| crystal | space group | theory | remark | result | measured |
|---|---|---|---|---|---|
| Cs2LiLuBr6 | No. 164 | PBEsol | - | density 4.70 g/cm³ | - |
| Ho9Ti6TaO28 | No. 1 | HSE06 | 4f levels left out | calculated band gap 4.8 eV | - |
| ThNI | R-3m | r2SCAN+rVV10 | - | density 7.85 g/cm³; energy above competing phases 99 meV/atom; cohesive energy 6.16 eV/atom | - |
| YCuAl3 | No. 107 | r2SCAN | - | magnetic moment 0.0 μB per atom | - |
| Li3HSe | P63/mmc | r2SCAN+rVV10 | - | density 2.77 g/cm³; energy above competing phases 33 meV/atom; cohesive energy 2.99 eV/atom | - |
| TiS2 | No. 164 | r2SCAN | - | density 3.07 g/cm³; energy above competing phases -33 meV/atom; cohesive energy 5.03 eV/atom | density = 3.28 g/cm³, cohesive energy = 4.94 eV per atom (heats of formation) |
| CrB-type ScSi | - | r2SCAN | - | density 3.36 g/cm³; energy above competing phases -78 meV/atom; cohesive energy 5.21 eV/atom; states at Fermi level 0.49 per eV per atom | density = 3.363 g/cm³ (X-ray) |
| MgV2O6 | No. 5 | r2SCAN+rVV10 | - | magnetic moment 0.0 μB per atom | - |
| Ca(SCN)2 | No. 12 | HSE06 | - | calculated band gap 3.9 eV | - |
| Hg(SCN)2 | No. 12 | DD-r2SCANH with spin-orbit coupling | - | excess of the least direct gap over the band gap by DD-r2SCANH 0.18 eV | - |
| CsIO3 | I-43m | r2SCAN+rVV10 | - | density 5.18 g/cm³; energy above competing phases -85 meV/atom; cohesive energy 3.24 eV/atom | CsIO3 (monoclinic): density = 4.85 g/cm³ |
| MgPd2In2 | No. 164 | r2SCAN+rVV10, from the optical spectrum | - | plasma energy of the free electrons 6.62 eV | - |